Simulation summary

We ran DFT-r2SCAN on Rh2ZnGe in Fm-3m and found that its net magnetic moment μ is 0.00 μ_B/atom. We ran DFT-r2SCAN on InNTi2 in P6_3/mmc and found that its net magnetic moment μ is 0.00 μ_B/atom. When CdNiAlO4 in C2/c is calculated with DFT-r2SCAN (remark: the magnetic order is undecided), the net magnetic moment μ is 0.00 μ_B/atom. When B2PbSe4 in P2_1/c is calculated with DFT-r2SCAN, the net magnetic moment μ is 0.00 μ_B/atom. When ordered CdSe0.5S0.5 in Pna2_1 is calculated with DFT-r2SCAN, the net magnetic moment μ is 0.00 μ_B/atom. When fcc strontium is calculated with r2SCAN+rVV10 (remark: the magnetic order is undecided), the net magnetic moment μ is 0.19 μ_B/atom. When AuLa4Te3 in Pm-3m is calculated with r2SCAN+rVV10, the net magnetic moment μ is 0.00 μ_B/atom. When B4Rh8Zn5 in Cmmm is calculated with DFT-r2SCAN, the net magnetic moment μ is 0.00 μ_B/atom. When Bi12In20TeSe47 in P1 is calculated with HSEsol, the net magnetic moment μ is 0.00 μ_B/atom. When Cd24Hg7PtTe32 in Cmm2 is calculated with r2SCAN+rVV10, the net magnetic moment μ is 0.00 μ_B/atom. We ran r2SCAN+rVV10 on ReO3-type scandium fluoride and found that its net magnetic moment μ is 0.00 μ_B/atom. We ran DFT-r2SCAN on O16OsSi7 in P1 and found that its net magnetic moment μ is 0.00 μ_B/atom.